Task: estimate the HSE06 hybrid DFT result for the MgZr$_{2}$(10$\bar{1}$1) surface (No. 12) (5.5 Å film).
Answer: near-Fermi-level density of states (DOS, window half-width ≈ 0.2 eV) 0.661 states/eV per atom